Calculated properties

Compound, Symmetry, Case, Method, Remark, Result
Ba2PbTe3, P-3m1, +2% biaxial strain in the (0001) plane, DFT-HSE06, -, conduction-band effective mass 0.28 m_e
Ba2LiO2F, R-3m, -, DFT-r2SCAN, -, conduction-band effective mass 0.57 m_e
Fe3GaAl2, P4/mmm, -, DFT-PBEsol, without LO-TO splitting, highest phonon wavenumber at q = 0 (without LO–TO splitting) 345 cm^-1
USn, P4/mmm, -, optB88-vdW, doubtful: it includes the strain energy of another functional's geometry, formation enthalpy 0.10 eV/atom